{"compound": "Hf5Ti3Mo6", "space_group": "Pm", "method": "PET-MAD-S 1.6 (machine-learned potential)", "energy of mixing ΔE_mix (reference states: Ti₄Mo₃ and Hf₄Mo₃, both in space group R3̄m) [meV atom⁻¹]": 13.63}